Simulation summary

1. WTaS2Se2 [P-6m2]: LDA electronic density of states near the Fermi level (within about 0.4 eV) 0.373 states/eV per atom
2. MoWGeSi3 [Cm]: PW91 electronic density of states near the Fermi level (within about 0.4 eV) 0.160 states/eV per atom
3. VWS2Se2 [P3m1]: PBE+D3(BJ) electronic density of states near the Fermi level (within about 0.4 eV) 0.300 states/eV per atom, degree of spin polarisation around EF -19.82 %, largest atomic spin magnetic moment 0.653 μB
4. ReMo3S7Te [P3m1], point defect v_S[0] (site 6 of 7), 36-atom simulation cell: r2SCAN+D3(BJ) electronic density of states near the Fermi level (within about 0.4 eV) 0.243 states/eV per atom
5. Nb4ZrHf3N8 [P-6m2], point defect v_N[0] (next to 3 Hf and 3 Nb), 32-atom simulation cell: PBEsol electronic density of states near the Fermi level (within about 0.4 eV) 0.377 states/eV per atom
6. La5Pb3 [P63/mcm]: r2SCAN electronic density of states near the Fermi level (within about 0.4 eV) 0.882 states/eV per atom
7. B2 CoAl: PBE electronic density of states near the Fermi level (within about 0.4 eV) 0.452 states/eV per atom
8. Pt6SiGe3 [C2/m]: r2SCAN electronic density of states near the Fermi level (within about 0.4 eV) 0.333 states/eV per atom
9. Al3Ni2 [R-3m], Pd substituting for Ni, 7.14% Pd: r2SCAN electronic density of states near the Fermi level (within about 0.4 eV) 0.634 states/eV per atom
10. shandite-type Sn2Rh3S2, point defect Bi_S, sublattice concentration 1/8: SCAN (remark: doubtful) electronic density of states near the Fermi level (within about 0.4 eV) 0.420 states/eV per atom
11. Nb4Ta2HfN7 [C2/m], point defect Bi_Ta, sublattice concentration 1/6: PBE electronic density of states near the Fermi level (within about 0.4 eV) 0.345 states/eV per atom
12. Mg2Cd4S3Se3 [P-3m1], point defect Br_S (next to 6 Mg), sublattice concentration 1/9: PBE electronic density of states near the Fermi level (within about 0.4 eV) 0.055 states/eV per atom
13. AuSb2 [Pa-3], Ge substituting for Sb, 1 in 16: r2SCAN electronic density of states near the Fermi level (within about 0.4 eV) 0.403 states/eV per atom
14. TiHfSe4 [P-3m1], point defect S_Se (next to 3 Ti), sublattice concentration 1/16: r2SCAN+D3(BJ) (remark: doubtful: the average over energy may be far from the value at the Fermi level itself, and can even change the other way) electronic density of states near the Fermi level (within about 0.4 eV) 0.153 states/eV per atom
15. RuTaO4 [Cmmm]: r2SCAN electronic density of states near the Fermi level (within about 0.4 eV) 0.540 states/eV per atom
16. C14 Mg2Y [P63/mmc]: PBEsol electronic density of states near the Fermi level (within about 0.4 eV) 1.097 states/eV per atom
17. SnGeTe4, 2D sheet: WC electronic density of states near the Fermi level (within about 0.4 eV) 0.702 states/eV per atom
18. CuSe2 [Pa-3], point defect Se_Cu[0], 24-atom simulation cell: PBEsol electronic density of states near the Fermi level (within about 0.4 eV) 0.461 states/eV per atom
19. Pt3NiSi4 [Pm]: r2SCAN electronic density of states near the Fermi level (within about 0.4 eV) 0.259 states/eV per atom
20. MoW6Ta [P2/m], point defect v_Ta[0], 32-atom simulation cell: PBEsol electronic density of states near the Fermi level (within about 0.4 eV) 0.507 states/eV per atom
21. Ta2HfC3 [P-3m1]: LDA electronic density of states near the Fermi level (within about 0.4 eV) 0.290 states/eV per atom
22. SbAs [R3m], point defect C_i[0], 32-atom simulation cell: r2SCAN electronic density of states near the Fermi level (within about 0.4 eV) 0.226 states/eV per atom
23. Co3Al2GeO8 [Imm2], Ni substituting for Co (6-fold site), 1 in 6: PBEsol electronic density of states near the Fermi level (within about 0.4 eV) 0.386 states/eV per atom, degree of spin polarisation around EF 9.83 %, net magnetic moment of the simulation cell (spin only) 1.336 μB, largest atomic spin magnetic moment 2.171 μB
24. PdNiCo6Si8 [R3]: LDA electronic density of states near the Fermi level (within about 0.4 eV) 0.353 states/eV per atom, energy relative to the composition-weighted average of Co3NiSi4 and Co3PdSi4 in their R3 forms 1.188 meV per atom